At the r2SCAN+rVV10 level, melt-quenched amorphous 38.7SiO2–7.5La2O3–53.8TeO2 (mol%) (remark: a learned potential made the glass) shows a mean Born effective charge (BEC) on lanthanum atoms of 4.21 e, a mean Born effective charge (BEC) on oxygen atoms of -2.01 e, a mean Born effective charge (BEC) on silicon atoms of 3.55 e and a mean Born effective charge (BEC) on tellurium atoms of 4.00 e. According to r2SCAN+rVV10, amorphous C78H22 at 1.854 g/cm³ (remark: a learned potential made the glass) has a minimum thermal conductivity at 300 K (Cahill-Pohl model) of 1.7 W/(m K), a high-T Cahill-Watson-Pohl minimum thermal conductivity of 2.7 W/(m K), a longitudinal acoustic velocity of 9.45 km/s and a transverse sound velocity of 5.51 km/s. According to r2SCAN with HSE06's shift, melt-quenched amorphous 67.5SiO2–20.5B2O3–11.9Al2O3 (mol%) (remark: a learned potential made the glass) has a calculated Tauc band gap of 7.323 eV and a n(633 nm) of 1.468. At the r2SCAN+rVV10 level, melt-quenched amorphous 48Ta2O5–14.6Al2O3–29.3ZrO2–8.1SiO2 (mol%) (remark: a learned potential made the glass) shows a mean Born effective charge (BEC) on aluminum atoms of 3.24 e, a mean Born effective charge (BEC) on oxygen atoms of -2.32 e, a mean Born effective charge (BEC) on silicon atoms of 3.93 e, a mean Born effective charge (BEC) on tantalum atoms of 5.75 e and a mean Born effective charge (BEC) on zirconium atoms of 5.33 e. At the r2SCAN+rVV10 level, melt-quenched amorphous Si0.89Al0.11O0.514N0.954 (remark: a learned potential made the glass; this method failed its lab check; its conductivities tend to be low) shows a κ_AF(100 K) of 0.486 W/(m K), a κ_AF(150 K) of 0.779 W/(m K), a κ_AF(200 K) of 1.00 W/(m K), a κ_AF(250 K) of 1.17 W/(m K), a κ_AF(400 K) of 1.47 W/(m K) and a κ_AF(500 K) of 1.58 W/(m K). According to r2SCAN with HSE06's shift, amorphous Al65Ca19P16 oxide (remark: a learned potential made the glass) has a calculated Tauc band gap of 5.988 eV and a n(633 nm) of 1.627. At the r2SCAN+rVV10 level, melt-quenched amorphous 83.6SiO2–5.8Al2O3–10.6MgO (mol%) (remark: a learned potential made the glass) shows a mass density (ρ) of 2.380 g cm⁻³, a Young's modulus of 80.284 GPa, an average cation coordination of 4.089, an average distance between bonded atoms of 1.683 Å and a formation energy per atom of -2.984 eV/atom. At the r2SCAN+rVV10 level, melt-quenched amorphous Si0.68Al0.26Ca0.06O0.813N0.665 (remark: a learned potential made the glass; this method failed its lab check; its conductivities tend to be low) shows a κ_AF at 300 K of 1.17 W/(m K) and a thermal diffusivity coefficient at 300 K of 0.567 mm²/s. At the r2SCAN+rVV10 level, melt-quenched amorphous 78SiO2–15.9B2O3–6.1La2O3 (mol%) (remark: a learned potential made the glass) shows a mass density (ρ) of 2.633 g cm⁻³, a Young's modulus of 48.816 GPa, an average cation coordination of 3.962, an average distance between bonded atoms of 1.710 Å and a formation energy per atom of -2.935 eV/atom. According to r2SCAN+rVV10, amorphous Sb37Ge23Te40 (remark: a learned potential made the glass; this method failed its lab check; its conductivities tend to be low) has a κ_AF(600 K) of 0.162 W/(m K). At the r2SCAN meta-GGA level, melt-quenched amorphous Ge16Sb10As6S68 (remark: a learned potential made the glass) shows a low-frequency dielectric constant of 7.873. At the r2SCAN+rVV10 level, melt-quenched amorphous 76ZnO-24MgO (mol%) (remark: a learned potential made the glass; this method failed its lab check; its conductivities tend to be low) shows a κ_AF(600 K) of 0.892 W/(m K). According to a learned potential, melt-quenched amorphous 67.8SiO2–13Y2O3–19.2MgO (mol%) has a mass density (ρ) of 3.097 g cm⁻³, a number density (ρ_N) of 73.498 atoms/nm³ and a mean coordination of the cations of 4.703. According to r2SCAN+rVV10, melt-quenched amorphous 40Al2O3–13.8Ta2O5–26.2TiO2–20SiO2 (mol%) (remark: a learned potential made the glass) has a mass density (ρ) of 4.35 g cm⁻³. At the r2SCAN meta-GGA level, a-Co65Fe23B6Zr6 (remark: a learned potential made the glass) shows a mass density (ρ) of 8.23 g cm⁻³. At the r2SCAN+rVV10 level, melt-quenched amorphous Si73H16B11 (mass density 2.262 g cm⁻³) (remark: a learned potential made the glass; this method failed its lab check; its conductivities tend to be low) shows a κ_AF(600 K) of 0.723 W/(m K).